First-principles data

formula & space group & system & method & remark & result \\
\hline
GeSi₃ & R3m & (0001) biaxial strain, ε = +1.2% & DFT (PBEsol) & - & unit cell dimension a 3.935 Å; c-axis lattice parameter 18.94 Å; density ρ 3.078 g/cm³; nearest-neighbor distance averaged over all atoms 2.377 Å; shortest Si nearest-neighbour distance 2.353 Å; maximum first-shell Si–neighbour separation r_max 2.412 Å \\
Fe₃Co & Cmmm & [010] axis strained uniaxially by -1.5% & DFT (PBE) & - & average volume per atom 11.4 Å³/atom \\
CuSn₂ZnO₄ & P4/nmm & - & SevenNet-l3i5 (machine-learned potential) & doubtful: it includes the strain energy of another functional's geometry & heat of formation -1.01 eV per atom \\
InGaAlN₃ & Cm & [100] axis strained uniaxially by -1.2% & DFT (PBE) & - & maximum first-shell Al–neighbour separation r_max 1.954 Å; average lateral strain 0.333 % \\
Ga₂Se₂Te & R3m & - & vdW-DF-cx & - & theoretical energy gap 0.00 eV \\
GeSi7C8 & P3m1 & +1.5% uniaxial strain along [0001] & GFN1-xTB (tight binding) & - & hole effective mass m_h* harmonically averaged over directions 0.967 mₑ; strain energy E_s 3.215 meV/atom; uniaxial stress σ (positive in tension) 6.033 GPa \\
Zr₂Br₅Cl₃ & P1 & (010) biaxial strain, ε = +1.2% & DFT-LDA & doubtful & hole effective mass m_h* harmonically averaged over directions 1.357 mₑ \\
CrTaTe4 & P2/m & no spin & rev-vdW-DF2 & - & average volume per atom 25.6 Å³/atom \\
HfZrS4 & - & sheet & DFT (PBE) & - & E_vac − E_VBM 6.44 eV \\
MgAlSi & P4/nmm & - & rev-vdW-DF2 & - & electronic DOS in a window of about ±0.2 eV centered on the Fermi energy 0.350 states/eV per atom \\
Pb2NbSnO6 & I4/m & - & DFT (PBEsol) & - & heat of formation -1.76 eV per atom \\
VMoC₂ & P4/mmm & (110) biaxial strain, ε = +1.5% & DFT (PBE) & - & unit cell dimension a 3.039 Å; c-axis lattice parameter 4.331 Å; density ρ 7.096 g/cm³; nearest-neighbor distance averaged over all atoms 2.126 Å; shortest C nearest-neighbour distance 2.126 Å; maximum first-shell C–neighbour separation r_max 2.172 Å \\
HfSnS₃O & Cm & [010] axis strained uniaxially by +1.2% & r2SCAN meta-GGA & - & average volume per atom 21.0 Å³/atom \\
HfTiO4 & P-4m2 & at 9 GPa & PET-MAD-S 1.6 (machine-learned potential) & - & average volume per atom 10.0 Å³/atom \\
Al₄AsN₃ & P4̄3m & - & MACE-MPA-0+D3(BJ) (machine-learned potential) & - & heat of formation -0.87 eV per atom \\
Cd₃SeTe₂ & Imm2 & (001) biaxial strain, ε = +1.5% & DFT (PBE) & - & electron effective mass 0.04 mₑ \\